Computed values

formula, system, method, remark, enthalpy at 298 K relative to the separated reactants [kJ/mol]
reactant complex of the gas-phase abstraction Rh(EtCp)(chd) + H → Rh(cyclo[CH2CHCHCHCHCH])(EtCp) + H2, "doublet; chd: 1,3-cyclohexadiene", PBE0-D3(BJ)//ωB97X-D3(BJ), not checked against measurements, -107.8
gas-phase PtF6 + In(CH3)3 ligand-exchange product complex before dissociation into Pt(CH3)F5 and In(CH3)2F, triplet, PW6B95-D3(BJ)//ωB97X-D3(BJ), not checked against measurements; strong spin-orbit coupling is left out, -547.3
pre-reaction complex of the gas-phase ligand exchange WO2(CH3)Cl + Al(CH3)3 → WO2(CH3)2 + Al(CH3)2Cl, singlet, ωB97M-V//ωB97X-D3(BJ), not checked against measurements, -74.4
reactant complex of the gas-phase protolysis TaHCp2(OH)2 + H2O → TaCp2(OH)3 + H2, singlet, r2SCAN-D4//ωB97X-D3(BJ), not checked against measurements, -34.3